First-principles data

1. NbNi (space group P4/mmm): DFT-LDA electronic DOS in a window of about ±0.2 eV centered on the Fermi energy 0.908 states/eV per atom, average electron speed at the Fermi level 4.484 10⁵ m/s
2. KNaTl2Br4 (space group P2/m), Pb substituting for Tl (site 1 of 2), 1 in 8: GGA-PBEsol substitutional energy 1.5 eV
3. Ba1 Pd1 Sr3 (space group Pm-3m), Ag<sub>Pd</sub>, 12.5% Ag: r2SCAN meta-GGA cell length a 6.179 Å, mean distance between the dopant and its 6 nearest neighbours 3.180 Å, ΔV/V (per-atom volumes) 1.240 %
4. Cu2CdSiS4 (space group Pmn21), Pt substituting for Cd, 1 in 4: r2SCAN meta-GGA substitutional energy 2.3 eV
5. As1 La2 Te1 (space group R-3m): HSE06 hybrid DFT electronic DOS in a window of about ±0.4 eV centered on the Fermi energy 0.347 states/eV per atom
6. Ag4 Ba1 Zn4 (space group I4/m): GGA-PBEsol min. optical phonon freq. at Γ (imag. as negative) 25.18 1/cm
7. MgAg3ZnGa (space group P21/m), neutral Ga-on-Zn antisite, 36-atom cell, from the pure elements: MACE-MPA-0 (machine-learned potential) defect formation energy 0.0 eV
8. Ge1 N8 Sc6 Zn1 (space group P-42m), Zn<sub>Sc</sub><sup>0</sup> (site 3 of 3), 32-atom cell: HSE06 hybrid DFT (remark: doubtful: the k-mesh, or the interpolation on it, may be too coarse) theoretical largest gap near E<sub>F</sub> 1.673 eV, net μ<sub>spin</sub> per cell 1 μ_B, maximum site-projected spin moment 0.179 μ_B
9. Al3 As4 In3 Sb2 (space group Cm), Sn<sub>In</sub> (next to 2 As and 2 Sb), 1 in 9: r2SCAN meta-GGA (remark: doubtful) substitutional energy 1.0 eV
10. SrPb4S5 (space group Immm): r2SCAN meta-GGA hole eff. mass (directional harmonic avg.) 0.233 m_0
11. 2H-SiC (space group P63mc): HSEsol theoretical band gap 3.1 eV; vs experimental value: band gap = 3.2 eV (2H)
12. Bi2 Ca6 Pd1 (10-10) surface (space group P-62m), 7.2 Å film: r2SCAN meta-GGA electron work function 2.9 eV